Crystal; Symmetry; System; Method; Remark; Specific surface energy [J/m²]
NaCl-type yttrium bismuthide; -; (001) surface plane, film 18.7 angstroms in thickness; GGA-PBEsol; -; 0.57
CuPt-ordered InGaSb2; R3m; (11-20) surface, 9.1 Å film; GGA-PBE; -; 0.35
HfSnO4; Cmmm; (100) surface, 10.2 Å film; LDA; doubtful: it includes the strain energy of another functional's geometry; 1.31
GaAlNAs; P3m1; (11-20) surface, 3.6 Å film; GGA-PBEsol; -; 0.19
Sn2CuAu; P312, trigonal; (11-20) surface plane, film 3.7 angstroms in thickness; r²SCAN; -; 0.60
Al2RuNbTi; I4mm, tetragonal; (110) surface plane, film 6.5 angstroms in thickness; GGA-PBEsol; -; 1.94
zinc(II) oxide (ZnO); F-43m, cubic; (110) surface plane, film 6.4 angstroms in thickness; rigid-ion Morse (force field); -; 1.29
Bi2Sn2Ni3; C2/m, monoclinic; (001) surface plane, film 15.6 angstroms in thickness; LDA; -; 0.81